First-principles data

[PET-OMat-S (machine-learned potential)] Mn2Ag2AsS6 (C2/m), (110) surface, 5.1 Å film (remark: not the ground state): E_surf = 0.48 J m-2
[mBEEF] La3IrSn3Ge2 (P-62m), (10-10) surface, 13.2 Å film (remark: doubtful: it includes the strain energy of another functional's geometry): E_surf = 0.53 J m-2
[DFT-LDA] Ag3Te (P6_3/mmc, no. 194), (0001)-oriented surface, 9.5 Å thick film (remark: doubtful: it includes the strain energy of another functional's geometry): E_surf = 0.83 J m-2
[DFT (r2SCAN)] Nb2Mo2CN3 (P2/m), (110) surface, 10.2 Å film: E_surf = 2.47 J m-2